Simulation summary

Si(100)-(2×1) with the dangling bond of every dimer atom saturated by one F, surface F atom (bonded to Si, and to Ta of the adsorbate; 0.2 Å above the adsorbate-free surface's top heavy atom) beside intact adsorbed Ta(NMe2)5, adsorbate coverage of 0.85 per nm²
functional: HSE06 ΔSCF on r²SCAN+rVV10 geometries
remark: its lab check passed, but had no case like this; at best metastable, as a reacted form is lower
F 1s binding energy (referenced to the vacuum level of the adsorbate-free surface, calibrated to one measured line): 690.61 eV

hydroxylated monoclinic ZrO2(-111), with 4.5 bridging OH per nm², F atom (bonded to C, and to Zr of the surface) of intact adsorbed hexafluorobutadiene, coverage 0.75 per nm²
functional: r²SCAN ΔSCF on r²SCAN+rVV10 geometries
remark: its lab check passed, but had no case like this
F 1s binding energy (referenced to the vacuum level of the adsorbate-free surface, calibrated to one measured line): 691.41 eV

clean AlN(10-10), F atom (bonded to C; F-C 1.34 Å; one of 6 alike) of intact adsorbed octafluorocyclobutane, adsorbate coverage of 1.08 per nm²
functional: r²SCAN ΔSCF on r²SCAN+rVV10 geometries
remark: its lab check passed, but had no case like this; less sure, as electrons probably drifted into a level that the hole pulls down
F 1s binding energy (referenced to the vacuum level of the adsorbate-free surface, calibrated to one measured line): 694.26 eV

amorphous Al2O3 with 7.2 F atoms/nm², F atom (bonded to 2 Al of the surface; F-surface Al 1.90 to 1.91 Å) of reacted F2 (split into 2 × F (on Al)), adsorbate coverage of 0.90 per nm²
functional: r²SCAN ΔSCF on r²SCAN+rVV10 geometries
remark: its lab check passed, but had no case like this; one small patch, and a learned potential made the glass; the surface is metastable, as it has a lower form; other products may be lower
F 1s binding energy (referenced to the vacuum level of the adsorbate-free surface, calibrated to one measured line): 691.71 eV

hydroxyl-terminated hexagonal La2O3(0001) with a surface OH density of 10.0 nm⁻², F atom (in F5W; bonded to W; F-W 1.87 Å) of the adsorbed product of the step O-H* + WF6 → O-WF5* + HF, adsorbate coverage of 0.83 per nm²
functional: r²SCAN ΔSCF on r²SCAN+rVV10 geometries
remark: its lab check passed, but had no case like this; one of several forms of this termination; the surface is metastable, as it has a lower form; the product may have lower forms; a little less sure, as it converged slowly
F 1s binding energy (referenced to the vacuum level of the adsorbate-free surface, calibrated to one measured line): 688.44 eV

amorphous HfO2 with 6.7 F per nm², F atom (bonded to 2 Hf of the surface) of reacted F2 (split into 2 × F (on Hf)), coverage 0.84 per nm²
functional: PBEsol ΔSCF on r²SCAN+rVV10 geometries
remark: its lab check passed, but had no case like this; one small patch, and a learned potential made the glass; the surface is metastable, as it has a lower form; other products may be lower
F 1s binding energy (referenced to the vacuum level of the adsorbate-free surface, calibrated to one measured line): 690.09 eV

pristine copper (100) substrate, F atom (bonded to C; one of 6 alike) of intact adsorbed hexafluoroacetylacetone (enol), adsorbate coverage of 0.99 per nm²
functional: RPBE ΔSCF on r²SCAN+rVV10 geometries
remark: its lab check passed, but had no case like this
F 1s core-level binding energy relative to EF (calibrated against one experimental peak): 687.19 eV